DFT results

Crystal, Symmetry, System, Method, Remark, Result
Al2HgSrBr8, R-3, -, r²SCAN+rVV10, -, Hg quadrupolar coupling constant C_Q (absolute value) 9.61 MHz; Hg NQR frequency ν_NQR (highest line) 4.80 MHz
CaGeB2O6, R-3, "Sb-for-Ge substitution, in the growth that favours it most", r²SCAN with HSE06 band edges, -, formation energy (E_F = E_g/2) 0.38 eV
Ru3LaBa2O12, C2/m, -, DFT (r2SCAN), -, N(E_F) 0.36 per eV per atom; band-structure Sommerfeld coefficient γ_band 15.3 mJ/(mol K²)
I4/m Ti5Te4(110) on Pnma SnS(100), -, -, r²SCAN+rVV10 with HSE06 band edges, this method failed a lab check: a barrier's change between two metals on one substrate, Φ_Bn 0.07 eV
Zn2TiZr2, Cmmm, -, DFT (r2SCAN), -, Curie-Weiss temperature θ_CW -95 K
Ba2PtAuAl4, Amm2, 197Au Mössbauer spectrum, DFT (r2SCAN), -, gold quadrupole splitting Δ 1.85 mm/s; EFG tensor eigenvalue V_zz for Au 17.0 ×10²¹ V/m²; electric field gradient asymmetry η at the gold nucleus 0.40
GaAg2BS4, I-4, -, DFT (r2SCAN), -, rms displacement of Ag along c at 298 K 0.158 Å; u_rms of Ag perpendicular to c at 298 K 0.150 Å; rms displacement of Ga along c at 298 K 0.096 Å; u_rms of Ga perpendicular to c at 298 K 0.096 Å; rms displacement of B along c at 298 K 0.094 Å; u_rms of B perpendicular to c at 298 K 0.092 Å
AuRbGeSe3, C2/m, -, r²SCAN+rVV10, -, Au quadrupolar coupling constant C_Q (absolute value) 674 MHz; Au NQR frequency ν_NQR (highest line) 337 MHz
AuAg5Mg2, Pbam, 197Au Mössbauer parameters, DFT (r2SCAN), -, gold quadrupole splitting Δ -0.92 mm/s; EFG tensor eigenvalue V_zz for Au -8.15 ×10²¹ V/m²; electric field gradient asymmetry η at the gold nucleus 0.62
Na5Hf2F13, C2/m, "Nb on Hf's site, in the growth that favours it most", r²SCAN with HSE06 band edges, -, formation energy at the VBM for charge state +1 -5.45 eV; formation energy at the VBM for charge state 0 0.05 eV; formation energy at the VBM for charge state -1 7.17 eV
PaMgKTe3, P2_1/m, -, r²SCAN+rVV10, -, EFG tensor eigenvalue V_zz for K 0.51 ×10²¹ V/m²; electric field gradient asymmetry η at the potassium nucleus 0.41; EFG tensor eigenvalue V_zz for Mg -0.51 ×10²¹ V/m²; electric field gradient asymmetry η at the magnesium nucleus 0.95
NiAl(110) in contact with LiAlO2(100) (γ-LiAlO2 type), -, -, r²SCAN+rVV10, -, interface spacing 2.00 Å